Computed values

TaMo3S8 (space group P-6m2), (0001) biaxial strain, ε = -1.5%; revTPSS; density of states within about 0.4 eV of the Fermi level 0.170 states/eV per atom
lead zirconate (space group Amm2), +1.5% strain along [010], no Poisson relaxation; HSE06@PBE; computed smallest direct gap 3.971 eV